First-principles data

O vacancy with added S near the amorphous HfO₂/amorphous InGaZnO₄ interface, a-InGaZnO₄ side of interface 1, d = 0.8 Å by TASK (remark: one site in one model; the glass itself may hold the carrier; the passivant doesn't stay bonded at the defect; includes a wider rearrangement of the stack; the same calculation in HSE06 missed its lab check) => E(+4/+2) − EV, with EV of amorphous InGaZnO₄ 1.61 eV
amorphous In-Ga-Zn oxide (In:Ga:Zn = 2:2:1), O atom (bonded to 2 In, 1 Ga and 1 Zn at 1.85 to 2.42 Å), defect-free, quenched sample 7 by HSE06 on r2SCAN geometries (remark: such values missed their lab check; a learned potential made the glass; the sign means little, as η is near 1) => C_Q(¹⁷O) -2.40 MHz